Computed values

SrAgF4 [I4/mcm]
functional: SCAN+rVV10
DOS within ~0.4 eV of EF: 0.452 states/eV per atom